Calculated properties

r2SCAN+rVV10 predicts that the (100) surface of rock-salt LaBi has a surface energy of 0.64 J/m². r2SCAN meta-GGA predicts that the (11-20) surface of trigonal V2Ru3In in P-3m1, no. 164 has a surface energy of 2.03 J/m². r2SCAN meta-GGA gives the (110) surface of Bi2O2(SO4) in C2/c a surface energy of 0.45 J/m². r2SCAN meta-GGA predicts that the (10-10) surface of hexagonal ErPdTl in P-62m, no. 189 has a surface energy of 1.16 J/m². r2SCAN meta-GGA gives the (211) surface of C15 HfFe2 in Fd-3m a surface energy of 2.67 J/m². r2SCAN+rVV10 predicts that the (01-12) surface of trigonal Ba6PtTi5O18 in P3m1, no. 156 (remark: may be polar) has a surface energy of 1.54 J/m². r2SCAN meta-GGA gives the (101) surface of Ag2ZnGeTe4 in I-4 a surface energy of 0.29 J/m². r2SCAN meta-GGA predicts that the (20-1) surface of monoclinic Hf4CN2 in C2/m, no. 12 has a surface energy of 1.75 J/m². r2SCAN meta-GGA predicts that the (011) surface of orthorhombic Hf7TiSn8O32 in Fmmm, no. 69 has a surface energy of 1.41 J/m². r2SCAN+rVV10 predicts that the (110) surface of monoclinic Ca2V3O8 in C2/m, no. 12 has a surface energy of 0.92 J/m². r2SCAN meta-GGA gives the (105) surface of tetragonal Ba2Zn3As2O2 in I4/mmm, no. 139 (remark: may be polar) a surface energy of 0.77 J/m². r2SCAN meta-GGA predicts that the (012) surface of SmNbN2 in Pnma has a surface energy of 1.75 J/m². r2SCAN meta-GGA gives the (10-13) surface of hexagonal Zr2TiN in P6_3/mmc, no. 194 a surface energy of 1.71 J/m². r2SCAN meta-GGA gives the (21-30) surface of hexagonal Gd3Rh2Tl3 in P-62m, no. 189 a surface energy of 1.00 J/m². r2SCAN+rVV10 predicts that the (141) surface of orthorhombic Sb5Se in Imm2, no. 44 has a surface energy of 0.41 J/m². r2SCAN meta-GGA gives the (110) surface of CaNbO3 in Pnma a surface energy of 1.37 J/m². r2SCAN+U+rVV10 predicts that the (331) surface of cubic TiV2O4 in Fd-3m, no. 227 has a surface energy of 1.99 J/m². r2SCAN meta-GGA gives the (023) surface of InGa7N8 in Cm a surface energy of 1.81 J/m². r2SCAN meta-GGA predicts that the (111) surface of orthorhombic Fe2CoB2 in Cmmm, no. 65 has a surface energy of 2.25 J/m². r2SCAN meta-GGA predicts that the (310) surface of tetragonal Zr4NbN4 in I4/m, no. 87 has a surface energy of 1.71 J/m². r2SCAN+rVV10 gives the (001) surface of triclinic RuTe7Se32 in P1, no. 1 a surface energy of 0.23 J/m². r2SCAN+rVV10 gives the (01-12) surface of rhombohedral SrPb3S4 in R-3m, no. 166 a surface energy of 0.52 J/m². r2SCAN+rVV10 gives the (100) surface of defect chalcopyrite HgAl2Se4 a surface energy of 0.59 J/m². r2SCAN meta-GGA predicts that the (01-12) surface of rhombohedral MgAg3Au2 in R32, no. 155 has a surface energy of 1.08 J/m².